Computed values

An I<sub>Se</sub> center (site 1 of 4) in tantalum diselenide [P-6m2] (1/24 substitution) was studied in optB88-vdW, where its average DOS within approximately ±0.4 eV of the Fermi level equals 0.648 states/eV per atom.